orthorhombic Ge2 O6 Si1 Zr1 [Pmm2, No. 25], lattice parameters set to Ge<sub>2</sub>ZrTiO<sub>6</sub> values by r2SCAN => harmonic average of the effective mass of holes over crystal directions 0.703 m_0
AlTaO4 [C2/m] by PBE (remark: doubtful) => harmonic average of the effective mass of holes over crystal directions 2.848 m_0